First-principles data

At the HSE06 level, Co2O(PO4) in C2/c shows a calculated smallest direct gap of 2.33 eV.
According to r²SCAN, Ba3Sr2Pt in Immm has an average volume of barium atoms by Bader partitioning of 43.7 Å³, an average volume of strontium atoms by Bader partitioning of 72.1 Å³ and an average volume of platinum atoms by Bader partitioning of 44.4 Å³.